Sc- and Ta-codoped o-ZrO2 (Pca2₁), Sc at 6.25% and Ta at 6.25% of the cation sublattice, zero external stress, single Zr28Sc2Ta2O64 SQS cell, lowest-lying free (unconstrained) switching path found, 32-f.u. cell by DFT (LDA) (remark: not checked against measurements) → energy barrier for polarization reversal 38.4 meV per formula unit
Pca2₁ Hf0.5Zr0.5O2 with 6.25% Gd on cation sites, compensated by vacancies on 1.56% of O sites, zero pressure, single Hf15Zr15Gd2O63 SQS realization, uniform (no nucleation or domain walls) switching through the tetragonal phase by DFT (PBEsol) (remark: not checked against measurements; the tetragonal structure is distorted) → energy barrier for polarization reversal 47.1 meV per formula unit, energy difference between the reversed and initial states at fixed dopant positions 19.6 meV per formula unit, half the switched polarization along c 49.2 μC/cm2
indium-doped wurtzite GaN (33.3% of cation sites), -1% biaxially strained (0001) film, disorder represented by a single Ga32In16N48 SQS, concerted polarization flip through the flat-layered hexagonal structure by HSE06 on r²SCAN+rVV10 geometries (remark: not checked against measurements) → energy barrier for polarization reversal 563.3 meV per formula unit
polar orthorhombic ZrO2 with Ge substituting for 6.25% of the cations, uniform cation-plane-crossing switching path through Pbcm (oxygen crosses), (111) film, ε_biax = +1%, one quasirandom Zr30Ge2O64 cell by r²SCAN+rVV10 (remark: not checked against measurements) → energy barrier for polarization reversal 167.8 meV per formula unit, energy difference between the reversed and initial states at fixed dopant positions 5.1 meV per formula unit, half the switched polarization along c 79.1 μC/cm2, spontaneous polarization along the film normal 45.7 μC/cm2
polar orthorhombic Hf0.5Zr0.5O2 with Sn substituting for 18.8% of the cations, stress-free, single Hf13Zr13Sn6O64 special quasirandom structure, collective polarization reversal through the Pbcm intermediate with oxygen crossing the cation planes by HSE06 on r²SCAN+rVV10 geometries (remark: not checked against measurements) → energy barrier for polarization reversal 182.7 meV per formula unit
polar orthorhombic HfO2 (space group Pca2_1) with 6.25% of the cations replaced by V and 3.12% of the anions replaced by N, zero external stress, one special quasi-random Hf30V2O62N2 cell, domain-wall-free switching with interchange of the spacer and polar layers by HSE06 on r²SCAN+rVV10 geometries (remark: not checked against measurements; may be too low, as this method's own top may lie elsewhere) → energy barrier for polarization reversal 29.1 meV per formula unit
Pca2₁ HfO2 with 6.25% Al on cation sites, compensated by vacancies on 1.56% of O sites, (001) film, -1% biaxial strain, Hf30Al2O63 SQS cell, homogeneous polarization switching via the tetragonal phase by DFT (LDA) (remark: not checked against measurements; the tetragonal structure is distorted) → energy barrier for polarization reversal 68.1 meV per formula unit, energy difference between the reversed and initial states at fixed dopant positions 39.5 meV per formula unit, half the switched polarization along c 51.8 μC/cm2
lanthanum-doped wurtzite GaN (16.7% of cation sites), -3% biaxially strained (0001) film, disorder represented by a single Ga40La8N48 SQS, concerted polarization flip through the flat-layered hexagonal structure by DFT (r2SCAN) (remark: not checked against measurements) → energy barrier for polarization reversal 439.6 meV per formula unit, energy difference between the reversed and initial states at fixed dopant positions 11.5 meV per formula unit, half the switched polarization along c 132.5 μC/cm2